Computed values

r2SCAN run on Co2MnY2 (Immm) finished: magnetic moment = 1.0 μB/atom
r2SCAN+rVV10 run on ZnRhNiTa (I-4m2), on the lattice of TaIrRhZn finished: magnetic moment = 0.0 μB/atom
WC run on Bi2CeLi3 (P-3m1), -0.75% biaxial strain in the (10-10) plane finished: magnetic moment = 0.2 μB/atom
PBEsol run on Mn2CoFe3 (P4/mmm), at 5 GPa (remark: doubtful) finished: magnetic moment = 0.4 μB/atom